DFT results

trigonal Ti3VGa2N2 (P3m1) by DFT-r2SCAN -> average volume per atom 13 Å3/atom
orthorhombic Sr3Zr2O7 (Cmc21) by DFT-HSE06 -> computed minimum direct band gap 5.39 eV, computed electronic band gap E_g with SOC included 5.34 eV, crystal density 5.24 g cm⁻³, signed distance to the hull of all other phases (positive above) 4 meV per atom
tetragonal Mg2Pd5Cu (P4/mmm) by DFT-r2SCAN -> E_f -0.5 eV atom⁻¹
rhombohedral Sr2Ir3O8 (R-3m) by DFT-r2SCAN (remark: the magnetic order is undecided) -> maximum on-site magnetic moment 0.12 Bohr magnetons, saturation magnetic polarisation J_s 0.06 T, magnitude of the spin polarization at the Fermi level 67 %
rhombohedral La6IrO12 (R-3) by DFT-r2SCAN -> magnetic moment per atom 0.0 Bohr magnetons per atom
cubic Sc6In2O (Fm-3m) by DFT-r2SCAN -> shear modulus μ 43 GPa, modulus of elasticity in tension 110 GPa
NdNi2Sb2 (P4/nmm), (100) surface by the study of adsorption in HSE06+D4 (starting from r2SCAN's structures) -> energy of adsorption of hydrogen from D4-corrected HSE06 -0.86 eV, energy of adsorption of chlorine from D4-corrected HSE06 -2.52 eV, HSE06+D4 adsorption energy difference (H minus Cl) 1.66 eV
MgPdAl (Imma), (100) surface by DFT-r2SCAN -> E_surf 1.4 J m-2
orthorhombic Ca2GeO4 (dicalcium germanate) (Pbam), (111)-oriented surface by band alignment in G0W0 (on r2SCAN's bands) (remark: about 1.6 eV more on a face of like energy) -> quasiparticle ionisation energy (IE) from G_0W_0 6.96 eV, depth of the G0W0 conduction band minimum below the vacuum level at the most stable surface 1.61 eV
tetragonal Al2SbAs(100) (P-4m2) by r2SCAN+rVV10 -> semilocal EA 4.15 eV, E_vac − E_VBM (semilocal DFT) 5.18 eV
Gd(SeO3)Cl (Pnma) by DFT-r2SCAN -> average volume per atom 19 Å3/atom
tetragonal BaRh2Ge2(001) (I4/mmm) by RPBE -> CO adsorption energy (RPBE) -0.445 eV
NbMoN2 (Pmmn) by DFT-r2SCAN -> average volume per atom 10 Å3/atom
alpha-ditantalum carbide(01-13) by DFT-PBEsol -> E_surf 3.3 J m-2
monoclinic In2Sn3S7 (P21/m) by DD-r2SCANH with spin-orbit coupling -> computed E_gap 1.1 eV
rhombohedral Al2Te3 (dialuminum tritelluride) (R-3c) by r2SCAN+rVV10 -> average volume per atom 27 Å3/atom
wurtzite-stannite Ag2HgSnS4, Cl interstitial by the study of a defect (r2SCAN+rVV10, against HSE06's band edges) -> E_f(defect) at E_F = (E_V + E_C)/2 for the most favorable chemical potentials 1.55 eV, ΔE_f of the interstitial (E_F at mid-gap, μ of the pure element) 0.23 eV
monoclinic AgAuCl4 (silver tetrachloroaurate) (C2/c) by DFT-HSE06 -> computed minimum direct band gap 1.84 eV
In5S7 (C2/m), (001) surface by RPBE (remark: relaxed again to a volume 11% larger than its try's) -> E_ad of H using RPBE 0.09 eV, OH adsorption energy (RPBE) 0.08 eV, RPBE ΔΔE_ads (H − OH) 0.01 eV
monoclinic CuCdGaS3 (Cm), Zn substitutional on Ga by the study of a defect (r2SCAN, along one configuration coordinate) -> FWHM of the defect emission band at 300 K 0.14 eV
Ba2YTi3O8 (P4/mmm) by DFT-r2SCAN -> crystal density 5.88 g cm⁻³, signed distance to the hull of all other phases (positive above) 27 meV per atom, E_coh 6.52 eV atom⁻¹, D(E_F) 0.28 per eV per atom
CaVSiO5 (C2/c) by r2SCAN+U -> E_f -3.1 eV atom⁻¹
orthorhombic HfTi3N4 (Cmmm), isolated B impurity by DFT-PBEsol -> heat of solution of boron on the nitrogen sublattice -0.16 eV, E_sol(B_N) at the solubility limit 0.94 eV, volume change per B atom substituting for N 3.2 Å^3
hexagonal ZrCr47C48 (P-62m) by DFT-r2SCAN -> E_f 0.1 eV atom⁻¹